First-principles data

Compound & Space group & Theory & Volume [Å³/atom] \\
\hline
trigonal Ga$_{2}$Al$_{4}$NAs$_{5}$ & P3m1 & PET-OMat-S (machine-learned potential) & 21.3 \\